| Formula | System | Functional | Remark | Energy difference from the polar Pca2_1 phase, E − E(Pca2_1) [meV per formula unit] |
|---|---|---|---|---|
| t-ZrO₂ (space group P42/nmc) with 6.25% La on cation sites, 1.56% compensating V_O and 3.12% uncompensated V_O, each per O site | unstressed, disorder represented by a single Zr₃₀La₂O₆₁ quasirandom cell | HSE06 on r2SCAN+rVV10 geometries | the same calculation in r2SCAN+rVV10 missed its lab check | -12.8 |
| cation-anion co-doped m-ZrO₂ (P21/c), Al on 3.12% of cation sites, H on 1.56% of anion sites | unstressed, disorder represented by a single Zr₃₁AlO₆₃H quasirandom cell | r2SCAN+rVV10 | not checked against measurements | -28.1 |
| tetragonal (P42/nmc) ZrO2 with Mg on 6.25% of the cation sites and W on 6.25% of the cation sites | stress-free, one quasi-random Zr28Mg2W2O64 cell | HSE06 on r2SCAN+rVV10 geometries | the same calculation in r2SCAN+rVV10 missed its lab check; the tetragonal cell is distorted, and is tetragonal only on average | 3.2 |
| antipolar Pbca-ZrO₂ with 18.8% of the host cations replaced by thulium and 4.69% of the oxygen sites left vacant to compensate | unstressed, disorder represented by a single Zr₂₆Tm₆O₆₁ quasirandom cell | HSE06 on r2SCAN+rVV10 geometries | not checked against measurements; the polar phase is strongly distorted; a more distorted form of the stress-free antipolar phase is lower | 6.2 |
| P21/c-phase HfO₂ with 3.12% of cation sites La, 3.12% of cation sites Y and 1.56% of O sites vacant to compensate charge | unstressed, disorder represented by a single Hf₃₀LaYO₆₃ quasirandom cell | r2SCAN+rVV10 | not checked against measurements | -24.5 |
| Sr/W co-substituted Hf₀.₅Zr₀.₅O₂ (monoclinic, P21/c) with cation fractions of 3.12% and 3.12%, respectively | unstressed, disorder represented by a single Hf₁₅Zr₁₅SrWO₆₄ quasirandom cell | DFT (r2SCAN) | not checked against measurements | -43.9 |
| Ge/Ce co-substituted Hf₀.₅Zr₀.₅O₂ (monoclinic, P21/c) with cation fractions of 6.25% and 6.25%, respectively | unstressed, disorder represented by a single Hf₁₄Zr₁₄Ge₂Ce₂O₆₄ quasirandom cell | DFT (r2SCAN) | not checked against measurements | -36.8 |
| Hf₀.₅Zr₀.₅O₂ in the tetragonal P42/nmc structure with Y replacing 3.12% of the cations and F replacing 1.56% of the anions | unstressed, disorder represented by a single Zr₁₆Hf₁₅YO₆₃F quasirandom cell | DFT-LDA | the same calculation in r2SCAN+rVV10 missed its lab check | 37.3 |
| cation-anion co-doped m-Hf₀.₅Zr₀.₅O₂ (P21/c), Al on 6.25% of cation sites, F on 3.12% of anion sites | unstressed, disorder represented by a single Hf₁₅Zr₁₅Al₂O₆₂F₂ quasirandom cell | DFT (r2SCAN) | not checked against measurements | -53.4 |
| Y/H co-doped ZrO₂ (antipolar o-phase, Pbca, 6.25% Y on cation sites, 3.12% H on anion sites) | unstressed, disorder represented by a single Zr₃₀Y₂O₆₂H₂ quasirandom cell | HSE06 on r2SCAN+rVV10 geometries | not checked against measurements | -3.9 |
| ZrO₂ with the monoclinic P21/c structure, Ho acceptors on 18.8% of the cation sublattice, O-site vacancies (4.69%) providing charge compensation | unstressed, disorder represented by a single Zr₂₆Ho₆O₆₁ quasirandom cell | DFT (PBEsol) | not checked against measurements; the polar phase is strongly distorted; a more distorted form of the stress-free polar phase is lower | -22.5 |
| t-phase ZrO₂ (space group P42/nmc) with 6.25 cation% Al and 3.12 cation% W | unstressed, disorder represented by a single Zr₂₉Al₂WO₆₄ quasirandom cell | DFT (PBEsol) | the same calculation in r2SCAN+rVV10 missed its lab check; the tetragonal cell is distorted, and is tetragonal only on average | -8.9 |
| ZrO₂ with the monoclinic P21/c structure, Tb acceptors on 6.25% of the cation sublattice, O-site vacancies (1.56%) providing charge compensation | unstressed, disorder represented by a single Zr₃₀Tb₂O₆₃ quasirandom cell | HSE06 on r2SCAN+rVV10 geometries | not checked against measurements | -53.5 |
| tetragonal (P42/nmc) Hf0.5Zr0.5O2 with La on 6.25% of the cation sites and W on 3.12% of the cation sites | stress-free, one quasi-random Zr15Hf14La2WO64 cell | HSE06 on r2SCAN+rVV10 geometries | the same calculation in r2SCAN+rVV10 missed its lab check | 16.3 |
| Al/V co-substituted HfO₂ (monoclinic, P21/c) with cation fractions of 3.12% and 3.12%, respectively | unstressed, disorder represented by a single Hf₃₀AlVO₆₄ quasirandom cell | DFT (r2SCAN) | not checked against measurements | -61.8 |
| (Al, Y)-codoped HfO₂ in the antipolar Pbca structure (3.12% and 3.12% cation substitution, respectively, with compensating vacancies at 1.56% of O sites) | unstressed, disorder represented by a single Hf₃₀AlYO₆₃ quasirandom cell | DFT (PBEsol) | not checked against measurements | -16.2 |
| Hf₀.₂₅Zr₀.₇₅O₂ with the monoclinic P21/c structure, Y acceptors on 6.25% of the cation sublattice, O-site vacancies (1.56%) providing charge compensation | unstressed, disorder represented by a single Zr₂₃Hf₇Y₂O₆₃ quasirandom cell | DFT (r2SCAN) | not checked against measurements | -45.1 |